First-principles data

compound  symmetry  system  functional  result
SrPd3Au2  P6/mmm, no. 191  V_Au⁰, 36-atom cell  r2SCAN+SOC  mean density of states in a window of roughly ±0.4 eV centred on EF 0.560 states/eV per atom
TaWMoP3  Pmm2, no. 25  Ta_i⁰, 48-atom cell  PBEsol  mean density of states in a window of roughly ±0.4 eV centred on EF 0.430 states/eV per atom
Hf5Ga2N3  R-3m, no. 166  -  r2SCAN+SOC  mean density of states in a window of roughly ±0.4 eV centred on EF 0.311 states/eV per atom
tetragonal molybdenum digermanide  -  -  WC  mean density of states in a window of roughly ±0.4 eV centred on EF 0.259 states/eV per atom
Hf2GeN  P63/mmc, no. 194  C_N, 1 in 8  AM05  mean density of states in a window of roughly ±0.4 eV centred on EF 0.363 states/eV per atom
TiZr2TaSe8  C2/m, no. 12  -  r2SCAN+D3(BJ)  mean density of states in a window of roughly ±0.4 eV centred on EF 0.351 states/eV per atom
Sc2MnNi2  C2/m  neutral Mn vacancy, 30-atom cell  PBEsol  mean density of states in a window of roughly ±0.4 eV centred on EF 0.961 states/eV per atom; spin polarization near EF -5.17 %; net μ_spin per cell 2.946 Bohr magnetons; maximum spin magnetic moment on a single atom 2.954 Bohr magnetons
Ta2V3Co  R-3m, no. 166  -  LAK  mean density of states in a window of roughly ±0.4 eV centred on EF 0.999 states/eV per atom
MgZrPd  P31m  neutral Pd vacancy (6-fold site), 27-atom cell  mBEEF  mean density of states in a window of roughly ±0.4 eV centred on EF 0.809 states/eV per atom
Pt6Ga8Ge  R-3, no. 148  -  HISS  mean density of states in a window of roughly ±0.4 eV centred on EF 0.171 states/eV per atom
Sc3InHf2N6  Pm, no. 6  -  r2SCAN+D3(BJ)  mean density of states in a window of roughly ±0.4 eV centred on EF 0.182 states/eV per atom
HfTiV2Se8  -  free-standing 2D crystal  LDA  mean density of states in a window of roughly ±0.4 eV centred on EF 0.570 states/eV per atom; spin polarization near EF 30.65 %; maximum spin magnetic moment on a single atom 0.733 Bohr magnetons